La$_{2}$AuCuSe$_{4}$ (Pma2) (biaxially strained by -2.4% in the (001) plane) was studied in DFT (PBEsol), where its strain energy E$_{s}$ equals 7.678 meV atom⁻¹ and its avg. in-plane stress (+ = tension) equals -2.183 GPa.

Fe$_{2}$Co (Fmmm) (biaxially strained by +1.5% in the (010) plane) was studied in PET-OMat-S (machine-learned potential), where its strain energy E$_{s}$ equals 5.114 meV atom⁻¹ and its avg. in-plane stress (+ = tension) equals 4.612 GPa.